Calculated properties

[GGA-PBEsol] amorphous HfO2 with 6.7 OH per nm², band of the O-H stretch of hydrogen-bonded OH bonded to Hf (one mode per cell) at the reacting site before the step O-H* + MoO2Cl2 → O-MoO2Cl* + HCl, 1.2 nm² cell (remark: such values missed their lab check in r2SCAN+rVV10; one small patch, and a learned potential made the glass): band position (harmonic approximation) = 3473 1/cm
[GGA-PBEsol] low-cristobalite SiO2(101) (single-silanol coverage: 4.9 nm⁻²), band of the bend of OH bonded to Si (mixed with the Si-O stretch of OH bonded to Si; motion of the slab's own bonds; the lower in wavenumber of 2 such; one mode per cell) at the reacting site after the step Y-O-H* + HfCl4 → Y-O-HfCl3* + HCl (earlier: YCp3 binds at O-H and loses Cp as CpH, then H2O replaces the grafted group's Cp with OH, releasing CpH (twice)), 1.6 nm² cell (remark: such values missed their lab check in r2SCAN+rVV10; another conformer than in r2SCAN+rVV10; one OH had gained or lost an atom beforehand, which the equation doesn't show; the product may have lower forms; less sure, as it couples to atoms that were held): band position (harmonic approximation) = 843 1/cm
[PBEsol at r2SCAN's lattice] alpha-quartz GeO2 (P3121), Si on Ge's site next to Si on Ge's site, charge 0, C1 symmetry, local vibrational mode: the highest of 16 (remark: its lab check passed, but had no case like this): harmonic wavenumber ν̃ = 1063 1/cm
[HSE06 at r2SCAN's lattice] gallium arsenide (GaAs), Sn-B pair (SnGa–BGa), charge +1, Cs symmetry, local vibrational mode: the 2nd highest of 3: harmonic frequency calculated in the 64-atom host supercell with one k-point = 533 1/cm
[GGA-PBEsol] amorphous Al2O3 with 7.2 OH per nm², band of the O-H stretch of OH bonded to Al (the higher in wavenumber of 2 such; one mode per cell) at the reacting site before the step O-H* + HfCl4 → O-HfCl3* + HCl, 1.1 nm² cell (remark: such values missed their lab check in r2SCAN+rVV10; one small patch, and a learned potential made the glass; other bonds also changed, which the equation doesn't show): band position (harmonic approximation) = 3791 1/cm
[r2SCAN+rVV10] amorphous InGaZnO4 with 6.9 OH per nm², band of the rock of CH3 bonded to Si (the highest in wavenumber of 3 such; 2 modes per cell) at the reacting site before the step O-H* + O-SiMe2(NMe2)* → (O)2SiMe2* + HNMe2 (earlier: SiMe2(NMe2)2 binds at O-H and loses NMe2 as HNMe2), 1.2 nm² cell (remark: such values missed their lab check in r2SCAN+rVV10; one small patch, and a learned potential made the glass): intensity-weighted harmonic frequency ΣI_iω_i/ΣI_i = 844 1/cm, vibrational wavenumber in the harmonic approximation with hydrogen exchanged for deuterium = 704 1/cm
[RPBE at r2SCAN's lattice] CuAu-I ordered InGaAs2, Sn-C pair (SnIn–CAs), In and Ga in alternate (001) planes (the real alloy is mostly random), charge 0, Cs symmetry, local vibrational mode: the 3rd highest of 3, mainly a stretch of In-C: harmonic frequency calculated in the 64-atom host supercell with one k-point = 486 1/cm
[GGA-PBEsol] bare Mo(110), band of the antisymmetric N-C stretch of CH3 bonded to N (mixed with the rock of CH3 bonded to N; one mode per cell) at the reacting site before the step NMe2* → NMe* + CH3* (earlier: NMe2 is adsorbed alone), 1.1 nm² cell (remark: such values missed their lab check in r2SCAN+rVV10): band position (harmonic approximation) = 1100 1/cm
[rev-vdW-DF2] bare Ru(0001), band of the C-C stretch of CH bonded to two C and Ru (the highest in wavenumber of 5 such; 2 modes per cell) at the reacting site after the step RuCp2 → Ru(C5H5)* + C5H5*, 1.0 nm² cell (remark: such values missed their lab check in r2SCAN+rVV10; the product may have lower forms): intensity-weighted harmonic frequency ΣI_iω_i/ΣI_i = 1338 1/cm
[r²SCAN] germanium (Ge), P-Al pair (PGe–AlGe), at the measured lattice, charge 0, C3v symmetry, local vibrational mode: the 2nd highest of 3, 2-fold degenerate: harmonic wavenumber ν̃ = 375 1/cm, harmonic frequency calculated in the 64-atom host supercell with one k-point = 375 1/cm
[r2SCAN+rVV10] bare copper (111) substrate, band of the skeletal bend at C bonded to Mo and O (mixed with the skeletal bend at Mo bonded to five C and four Cu; the 2nd highest in wavenumber of 3 such; 4 modes per cell) at the reacting site after the step Mo(CO)6 → Mo(CO)5* + CO*, 0.9 nm² cell (remark: such values missed their lab check in r2SCAN+rVV10; the product may have lower forms): intensity-weighted harmonic frequency ΣI_iω_i/ΣI_i = 476 1/cm
[RPBE at r2SCAN's lattice] gallium nitride (GaN), B-As pair (BGa–AsN), charge 0, Cs symmetry, local vibrational mode: the 3rd highest of 5, in a phonon gap (remark: its lab check passed, but had no case like this): harmonic wavenumber ν̃ = 442 1/cm
[GGA-PBEsol] β-Si3N4(0001) with surface densities of 6.0 nm⁻² for NH2 and 6.0 nm⁻² for NH, band of the scissor of BH2 bonded to B and N (2 modes per cell) at the reacting site after the step N-H* + B2H6 → N-B2H5* + H2, 1.5 nm² cell (remark: such values missed their lab check in r2SCAN+rVV10; the product may have lower forms): intensity-weighted harmonic frequency ΣI_iω_i/ΣI_i = 1134 1/cm
[r²SCAN] magnesium oxide (MgO), Sc-B pair (ScMg–BMg), charge +1, Cs symmetry, local vibrational mode: the highest of 3 (remark: its lab check passed, but had no case like this): harmonic wavenumber ν̃ = 780 1/cm, ω_harm (defect B: ¹¹B → ¹⁰B) = 806 1/cm
[r²SCAN] monoclinic zirconium dioxide, Si-Mg pair (SiZr–MgZr), charge -2, C1 symmetry, local vibrational mode: the 2nd highest of 3, mainly a stretch of O-Si (remark: its lab check passed, but had no case like this; the structure may be metastable in r2SCAN): harmonic wavenumber ν̃ = 903 1/cm, ω_harm (defect ²⁸Si → ³⁰Si) = 895 1/cm, harmonic vibrational frequency with ¹⁸O substituted for ¹⁶O at an O site 1.64 Å from the defect Si atom = 872 1/cm
[rev-vdW-DF2] bare Si(001) slab with the (2×1) reconstruction, band of the Ge-H stretch of GeH2 bonded to Ge (one mode per cell) at the reacting site after the step Ge2H6(g) → Ge2H5* + H* (at the two atoms of one dimer (bare Ge and bare Ge)), 2.4 nm² cell (remark: the product may have lower forms): band position (harmonic approximation) = 1962 1/cm
[PBEsol at r2SCAN's lattice] 4H-silicon carbide, O-B pair (O_i–B_Si), 4H polytype, charge 0, C1 but nearly Cs symmetry, local vibrational mode: the highest of 3, shared by the defect's O and B: harmonic wavenumber ν̃ = 1200 1/cm
[r²SCAN] hexagonal La2O3 (P-3m1), Si on La's site next to a vacancy of La, charge -2, C1 but nearly Cs symmetry, local vibrational mode: the 5th highest of 5, mostly of atoms other than the defect's Si (remark: its lab check passed, but had no case like this; may lie within the host's longitudinal optical band): harmonic wavenumber ν̃ = 557 1/cm
[HSE06 at r2SCAN's lattice] beta-gallium(III) oxide (#12), Ge-C pair (GeGa–CO), charge 0, at a 3-fold site of O and a 4-fold site of Ga, C1 symmetry, local vibrational mode: the 2nd highest of 2 (remark: its lab check passed, but had no case like this; may lie within the host's longitudinal optical band): harmonic wavenumber ν̃ = 855 1/cm
[r²SCAN] indium phosphide (InP), O interstitial (O_i), charge 0, C1 but nearly Cs symmetry, local vibrational mode: the highest of 5 found about its light atoms, mainly a stretch of P-O (remark: the defect has a further local mode, which wasn't calculated): harmonic wavenumber ν̃ = 955 1/cm, harmonic frequency calculated in the 64-atom host supercell with one k-point = 958 1/cm, harmonic LVM frequency with the defect's ¹⁶O replaced by ¹⁸O = 915 1/cm
[r²SCAN] HZO (HfZrO4) (#7), La-C pair (LaZr–CO), polar orthorhombic phase, Hf and Zr in alternate (001) planes, charge -1, at a 4-fold site of O, C1 symmetry, local vibrational mode: the only one, an asymmetric Hf-C-Zr stretch (remark: its lab check passed, but had no case like this): harmonic wavenumber ν̃ = 866 1/cm, harmonic frequency with ¹³C substituted for ¹²C at the defect C atom = 837 1/cm
[RPBE at r2SCAN's lattice] cubic yttria (#206), H-vacancy pair (H_i–V_Y), charge -2, C1 symmetry, local vibrational mode: the 2nd highest of 3 found about its light atoms, a bend or wag of H across its bond to O: harmonic wavenumber ν̃ = 829 1/cm
[r²SCAN] 2H-WSe2 (P63/mmc), Cl on Se's site next to O on Se's site, 2H polytype, at the measured lattice, charge +1, C3v symmetry, local vibrational mode: the highest of 4: harmonic wavenumber ν̃ = 521 1/cm, harmonic LVM frequency with the defect's ¹⁶O replaced by ¹⁸O = 494 1/cm, harmonic wavenumber with ³⁷Cl in place of ³⁵Cl at the defect's Cl = 520 1/cm
[HSE06 at r2SCAN's lattice] aluminum nitride (AlN), Ga-B pair (GaAl–BAl), charge +1, C1 symmetry, local vibrational mode: the highest of 2: harmonic wavenumber ν̃ = 992 1/cm